La2MgS3 in P-3m1
functional: r2SCAN+rVV10
width of the clear window above the lowest plasmon: 0.00 eV
width of the hyperbolic range of photon energy: 0.99 eV
chroma C*: 32
lightness L*: 60
redness a*: 16
yellowness b*: 27

rhombohedral Na3Sc4NbO6N2 in #166
functional: r2SCAN+rVV10
width of the clear window above the lowest plasmon: 0.58 eV
width of the hyperbolic range of photon energy: 1.15 eV
chroma C*: 16
lightness L*: 50
redness a*: -14
yellowness b*: -7

tetragonal Y3Cu2O6 in #139
functional: r²SCAN
width of the clear window above the lowest plasmon: 0.88 eV
width of the hyperbolic range of photon energy: 1.26 eV
chroma C*: 13
lightness L*: 40
redness a*: -6
yellowness b*: -11

Ba5CaP3 in P31m
functional: r²SCAN
width of the clear window above the lowest plasmon: 0.00 eV
width of the hyperbolic range of photon energy: 0.43 eV
chroma C*: 2
lightness L*: 56
redness a*: 1
yellowness b*: -2

tetragonal Mg2Zr3N5 in #139
functional: r2SCAN+rVV10
width of the clear window above the lowest plasmon: 0.50 eV
width of the hyperbolic range of photon energy: 0.51 eV
chroma C*: 14
lightness L*: 44
redness a*: -7
yellowness b*: -13

cubic Ba2SnSbO6 in #225
functional: r2SCAN+rVV10
width of the clear window above the lowest plasmon: 3.04 eV
width of the hyperbolic range of photon energy: 0.00 eV
chroma C*: 31
lightness L*: 18
redness a*: 30
yellowness b*: -10

CaLa4O6 in C2/m
functional: r²SCAN
width of the clear window above the lowest plasmon: 0.00 eV
width of the hyperbolic range of photon energy: 1.08 eV
chroma C*: 41
lightness L*: 49
redness a*: 20
yellowness b*: 35

Ba2PbSbO6 in R-3
functional: r²SCAN
width of the clear window above the lowest plasmon: 1.46 eV
width of the hyperbolic range of photon energy: 0.00 eV
chroma C*: 13
lightness L*: 42
redness a*: 3
yellowness b*: -12